Formula; System; Theory; Remark; Result
a-InGaZnO4 model prepared by cooling at 270 K/ps; "O atom (bonded to 1 In and 3 Zn; 2.98 Å from the defect) at an O vacancy holding one H (charge +1; as H on metal; the missing O was bonded to 1 In, 1 Ga and 2 Zn; nearest metals Ga at 1.9 Å, In at 2.2 Å, Zn at 2.3 Å, Zn at 2.5 Å and Zn at 3.6 Å)"; r2SCAN; "such values missed their lab check; a learned potential made the glass; includes a lasting rearrangement of the glass"; "quadrupole coupling C_Q of ¹⁷O 0.71 MHz; field-gradient asymmetry η 0.88"
amorphous In-Ga-Zn-O (In:Ga:Zn = 1:4:1); "O atom (bonded to 3 Ga and 1 Zn; to 3 Ga without the defect; 3.38 Å from the defect) at an O vacancy (charge 0; the missing O was bonded to 1 In and 2 Ga; nearest metals In at 1.1 Å, Ga at 1.5 Å, Ga at 3.2 Å, Ga at 3.3 Å and Ga at 3.4 Å)"; LAK on r2SCAN geometries; "such values missed their lab check; a learned potential made the glass; includes a lasting rearrangement of the glass"; quadrupole coupling C_Q of ¹⁷O -2.31 MHz
amorphous InZnO_x (In/Zn = 2/1); O atom (bonded to 3 In and 1 Zn at 1.99 to 2.28 Å), pristine structure from quench run 2; HSE06 on r2SCAN geometries; "such values missed their lab check; a learned potential made the glass"; quadrupole coupling C_Q of ¹⁷O -0.96 MHz
amorphous In-Ga-Zn-O (In:Ga:Zn = 5:1:3); O atom (bonded to 2 In and 1 Ga at 1.84 to 2.29 Å), pristine structure from quench run 1; LAK on r2SCAN geometries; "such values missed their lab check; a learned potential made the glass"; quadrupole coupling C_Q of ¹⁷O -2.96 MHz
amorphous In-Ga-Zn-O (In:Ga:Zn = 1:1:2); "O atom (bonded to 3 In and 1 Zn; 2.14 Å from the defect) at an O vacancy (charge +2; the missing O was bonded to 3 In and 1 Zn; nearest metals In at 2.1 Å, In at 2.2 Å, Zn at 2.4 Å, In at 2.8 Å and Zn at 3.5 Å)"; LAK on r2SCAN geometries; "such values missed their lab check; a learned potential made the glass; includes a lasting rearrangement of the glass"; quadrupole coupling C_Q of ¹⁷O 1.26 MHz
amorphous In-Ga-Zn-O (In:Ga:Zn = 2:1:1); "O atom (bonded to 2 In and 1 Zn; to 3 In and 1 Zn without the defect; 2.78 Å from the defect) at an O vacancy holding one H (charge -1; as H on metal; the missing O was bonded to 3 In and 1 Zn; nearest metals Ga at 1.6 Å, In at 1.7 Å, In at 2.4 Å, Zn at 3.0 Å and In at 3.6 Å)"; HSE06 on r2SCAN geometries; "such values missed their lab check; a learned potential made the glass; metals trap two of the electrons, and in HSE06 such forms are almost never as stable as charge +1"; quadrupole coupling C_Q of ¹⁷O 4.94 MHz
amorphous In-Ga-Zn-O (In:Ga:Zn = 4:1:1); "O atom (bonded to 4 In; 2.71 Å from the defect) at an O vacancy (charge +2; the missing O was bonded to 3 In and 1 Ga; nearest metals In at 2.2 Å, In at 2.3 Å, In at 2.4 Å, Ga at 2.4 Å and In at 3.1 Å)"; r2SCAN; "such values missed their lab check; a learned potential made the glass"; "quadrupole coupling C_Q of ¹⁷O 3.48 MHz; field-gradient asymmetry η 0.49"
amorphous In2O3; "O atom (bonded to 4 In; 3.86 Å from the defect) at interstitial H (charge -1; as a hydroxyl; nearest metals In at 2.6 Å, In at 2.6 Å, In at 2.8 Å, In at 2.9 Å and In at 3.0 Å)"; LAK on r2SCAN geometries; "such values missed their lab check; a learned potential made the glass; it may ionize in a larger cell; metals trap two of the electrons, and in HSE06 such forms are almost never as stable as charge +1; includes a lasting rearrangement of the glass; the sign means little, as η is near 1"; quadrupole coupling C_Q of ¹⁷O -1.85 MHz
amorphous In-Ga-Zn-O (In:Ga:Zn = 4:2:3); "O atom (bonded to 3 In; 2.76 Å from the defect) at interstitial H (charge -1; as H on metal; nearest metals In at 1.8 Å, In at 2.1 Å, Zn at 2.5 Å, Ga at 2.5 Å and Zn at 3.2 Å)"; HSE06 on r2SCAN geometries; "such values missed their lab check; a learned potential made the glass; usually not the lowest form at this charge"; quadrupole coupling C_Q of ¹⁷O 4.83 MHz
amorphous In-Ga-Zn-O (In:Ga:Zn = 3:1:2); "O atom (bonded to 1 Ga and 2 Zn; 2.77 Å from the defect) at an O vacancy holding one H (charge +1; as H on metal; the missing O was bonded to 2 In and 2 Zn; nearest metals Zn at 1.9 Å, In at 2.1 Å, In at 2.9 Å, Zn at 3.1 Å and Ga at 3.1 Å)"; HSE06 on r2SCAN geometries; "such values missed their lab check; a learned potential made the glass"; quadrupole coupling C_Q of ¹⁷O -4.67 MHz
amorphous In-Ga-Zn-O (In:Ga:Zn = 1:2:1); O atom (bonded to 1 In, 1 Ga and 2 Zn at 1.86 to 2.49 Å), pristine structure from quench run 1; LAK on r2SCAN geometries; "such values missed their lab check; a learned potential made the glass"; quadrupole coupling C_Q of ¹⁷O -3.93 MHz
amorphous In-Ga-Zn oxide (In:Ga:Zn = 2:1:2); O atom (bonded to 1 In and 3 Zn at 1.91 to 2.14 Å), defect-free, quenched sample 1; LAK on r2SCAN geometries; "such values missed their lab check; a learned potential made the glass"; quadrupole coupling C_Q of ¹⁷O 1.51 MHz
amorphous In-Ga-Zn-O (In:Ga:Zn = 2:1:3); O atom (bonded to 1 In and 3 Zn at 1.88 to 2.31 Å), pristine structure from quench run 1; LAK on r2SCAN geometries; "such values missed their lab check; a learned potential made the glass"; quadrupole coupling C_Q of ¹⁷O -3.22 MHz
amorphous In-Ga-Zn oxide (In:Ga:Zn = 1:3:6); "O atom (bonded to 1 Ga and 3 Zn; 2.85 Å from the defect) at interstitial H (charge -1; as H on metal; nearest metals Zn at 1.6 Å, Ga at 2.4 Å, Zn at 2.8 Å, Zn at 2.9 Å and Zn at 3.0 Å)"; r2SCAN; "such values missed their lab check; a learned potential made the glass; usually not the lowest form at this charge"; "quadrupole coupling C_Q of ¹⁷O 2.16 MHz; field-gradient asymmetry η 0.59"
amorphous InGaO_x (In/Ga = 1/2); "O atom (bonded to 2 In and 1 Ga; to 2 In and 2 Ga without the defect; 3.42 Å from the defect) at an O vacancy (charge +2; the missing O was bonded to 1 In and 2 Ga; nearest metals In at 1.9 Å, Ga at 2.0 Å, Ga at 2.1 Å, In at 3.3 Å and In at 3.4 Å)"; LAK on r2SCAN geometries; "such values missed their lab check; a learned potential made the glass; includes a lasting rearrangement of the glass"; quadrupole coupling C_Q of ¹⁷O 3.44 MHz
amorphous InZnO_x (In/Zn = 1/3); "O atom (bonded to 2 In and 2 Zn; 3.87 Å from the defect) at interstitial H (charge +1; as a hydroxyl; nearest metals Zn at 2.3 Å, Zn at 2.3 Å, Zn at 2.5 Å, Zn at 2.5 Å and In at 2.6 Å)"; r2SCAN; "such values missed their lab check; a learned potential made the glass"; "quadrupole coupling C_Q of ¹⁷O 2.55 MHz; field-gradient asymmetry η 0.68"
amorphous In-Ga-Zn-O (In:Ga:Zn = 1:3:2); O atom (bonded to 1 In and 2 Ga at 1.84 to 2.11 Å), pristine structure from quench run 5; r2SCAN with semicore states; "such values missed their lab check; a learned potential made the glass"; quadrupole coupling C_Q of ¹⁷O 5.41 MHz
amorphous In-Ga oxide (In:Ga = 1:5); "O atom (bonded to 1 In and 2 Ga; 1.58 Å from the defect) at interstitial H (charge -1; as a hydroxyl; nearest metals Ga at 2.3 Å, Ga at 2.4 Å, In at 2.6 Å, Ga at 2.8 Å and Ga at 3.0 Å)"; r2SCAN; "such values missed their lab check; a learned potential made the glass; metals trap two of the electrons, and in HSE06 such forms are almost never as stable as charge +1"; "quadrupole coupling C_Q of ¹⁷O 3.37 MHz; field-gradient asymmetry η 0.48"
amorphous In-Ga-Zn oxide (In:Ga:Zn = 3:1:1); O atom (bonded to 1 In, 1 Ga and 1 Zn at 1.88 to 2.12 Å), defect-free, quenched sample 1; LAK on r2SCAN geometries; "such values missed their lab check; a learned potential made the glass"; quadrupole coupling C_Q of ¹⁷O 5.33 MHz
amorphous InZnO_x (In/Zn = 1/2); "O atom (bonded to 2 In and 2 Zn; to 3 In and 2 Zn without the defect; 3.39 Å from the defect) at an O vacancy holding two H (charge 0; as two H on metals; the missing O was bonded to 4 In; nearest metals In at 2.3 Å, In at 2.6 Å, In at 2.6 Å, In at 2.8 Å and Zn at 3.0 Å)"; r2SCAN; "such values missed their lab check; a learned potential made the glass"; "quadrupole coupling C_Q of ¹⁷O 1.38 MHz; field-gradient asymmetry η 0.89"
amorphous InGaO_x (In/Ga = 2/1); "O atom (bonded to 2 In and 1 Ga; 3.19 Å from the defect) at an O vacancy holding one H (charge -1; as H on metal; the missing O was bonded to 2 In and 1 Ga; nearest metals In at 1.4 Å, In at 1.9 Å, Ga at 2.2 Å, In at 3.4 Å and In at 3.4 Å)"; LAK on r2SCAN geometries; "such values missed their lab check; a learned potential made the glass; metals trap two of the electrons, and in HSE06 such forms are almost never as stable as charge +1"; quadrupole coupling C_Q of ¹⁷O 3.64 MHz
amorphous InGaO_x (In/Ga = 1/1); O atom (bonded to 2 In and 1 Ga at 1.82 to 2.15 Å) (the lower in coupling of 2 such), pristine structure from quench run 1; r2SCAN with semicore states; "such values missed their lab check; a learned potential made the glass"; quadrupole coupling C_Q of ¹⁷O 4.97 MHz
amorphous In-Ga-Zn-O (In:Ga:Zn = 5:1:6); "O atom (bonded to 1 In and 2 Zn; to 2 In and 2 Zn without the defect; 3.17 Å from the defect) at interstitial H (charge -1; as a hydroxyl; nearest metals Zn at 2.4 Å, Zn at 2.5 Å, In at 2.6 Å, In at 2.6 Å and In at 3.1 Å)"; HSE06 on r2SCAN geometries; "such values missed their lab check; a learned potential made the glass; it may ionize in a larger cell; metals trap two of the electrons, and in HSE06 such forms are almost never as stable as charge +1; includes a lasting rearrangement of the glass"; quadrupole coupling C_Q of ¹⁷O 5.54 MHz
amorphous Ga-Zn oxide (Ga:Zn = 1:5); "O atom (bonded to 1 Ga and 2 Zn; 3.55 Å from the defect) at an O vacancy holding two H (charge 0; as two H on metals; the missing O was bonded to 2 Ga and 1 Zn; nearest metals Ga at 1.7 Å, Zn at 1.9 Å, Ga at 2.9 Å, Zn at 3.4 Å and Zn at 3.6 Å)"; r2SCAN; "such values missed their lab check; a learned potential made the glass; includes a lasting rearrangement of the glass"; "quadrupole coupling C_Q of ¹⁷O 4.19 MHz; field-gradient asymmetry η 0.68"